DFT results

RPBE on rescaled r2SCAN geometries gives one F atom captured by the Ni monovacancy in trinickel silicide (Pm3̄m) (F next to 1 Si and 2 Ni, including the vacancy's formation, F taken from HF with release of H2, removed Ni referred to the pure element) (remark: not checked against measurements) a solution energy without ZPE correction of 3.92 eV and a dissolution energy with r2SCAN zero-point correction of 3.87 eV.
r²SCAN gives Zn replacing Ta in tantalum disilicide (P6₂22) (rich limits set by the pure elements or spontaneous vacancies, ignoring other compounds) (remark: not checked against measurements) a defect formation energy of dissolved Zn, Ta-rich chemical potentials, bulk Zn reference of 3.88 eV and a defect formation energy of dissolved Zn, Si-rich chemical potentials, bulk Zn reference of 2.50 eV.
RPBE on rescaled r2SCAN geometries predicts that an O interstitial defect in tungsten carbide (P6̄m2) (most stable site, O next to 3 W and 6 C, O taken from H2O with release of H2) (remark: not checked against measurements) has a solution energy without ZPE correction of 4.85 eV and a dissolution energy with r2SCAN zero-point correction of 4.70 eV.
PBEsol on rescaled r2SCAN geometries predicts that one B atom captured by the Ru monovacancy in ruthenium aluminide (Pm3̄m) (B next to 7 Ru and 1 Al, one Al atom moved from its own site to a site of Ru, including the vacancy's formation, B taken from B2H6 with release of H2, removed Ru referred to the pure element) (remark: not checked against measurements) has a solution energy without ZPE correction of 1.84 eV and a dissolution energy with r2SCAN zero-point correction of 1.45 eV.